orthorhombic InS was studied in PBEsol, where its Voigt–Reuss–Hill shear modulus equals 20.49 GPa, its VRH-averaged elastic modulus E equals 50.92 GPa, its polycrystalline Poisson's ratio ν (Hill average) equals 0.242, its polycrystalline longitudinal sound velocity equals 3.379 km s⁻¹, its transverse acoustic velocity v<sub>T</sub> in polycrystalline form equals 1.970 km s⁻¹ and its Debye temperature (elastic) equals 228.5 K.
Within GFN1-xTB (tight binding), orthorhombic Ga<sub>2</sub>AlBP<sub>4</sub> (Amm2, orthorhombic) (uniaxial [010] strain of -4.5%, laterally clamped) is found to have a strain energy of 20.72 meV atom⁻¹ and a uniaxial tensile stress (negative in compression) of -7.881 GPa.